Simulation summary

HSE06 hybrid DFT run on Rh₂AlSi₂ in P3̄m1, trigonal finished: incompressibility = 186 GPa
DFT (PBEsol) run on Li₂ScO₆Cl in R3̄, rhombohedral finished: incompressibility = 140 GPa
DFT (PBEsol) run on Sc₂IrGa in Fm3̄m, cubic finished: incompressibility = 131 GPa
SevenNet-0 (machine-learned potential) run on ZnRhIn₂ in P4/mmm, tetragonal finished: incompressibility = 100 GPa